Calculated properties

formula; theory; wavenumber of the most intense Raman band [1/cm]; Raman efficiency of the most intense line above 50 cm⁻¹ [10⁻⁹ per cm and steradian]; total Raman efficiency S_tot for shifts above 50 cm⁻¹ without LO lines [10⁻⁹ per cm and steradian]; area fraction of the most intense Raman band among all bands above 50 cm⁻¹ (excluding longitudinal modes) [%]; ω_max(Γ) without LO-TO splitting [1/cm]
cotunnite-type thorium disulphide; r2SCAN+rVV10; 215; 261.2; 1168.9; 22; 338